Computed values

the gas-phase silylation PtCl2(CO)2 + Si2Cl6 → Pt(SiCl3)Cl(CO)2 + SiCl4 by ωB97M-V//ωB97X-D3(BJ) => Eckart tunnelling factor κ at 100 °C for the highest TS 1, Eckart tunnelling factor κ at 200 °C for the highest TS 1, Eckart tunnelling factor κ at 300 °C for the highest TS 1, Eckart tunnelling factor κ at 400 °C for the highest TS 1
one O2 molecule on free-standing monolayer h-BN with a four-atom pore (one N and its three nearest neighbours) whose 6 edge atoms are each terminated by one H, permeation TS by HSE06-D3(BJ) on r²SCAN+rVV10 geometries => net spin magnetic moment μs 2 μB, theoretical electronic bandgap at the Gamma point (periodic sheet, 74 atoms) 1.68 eV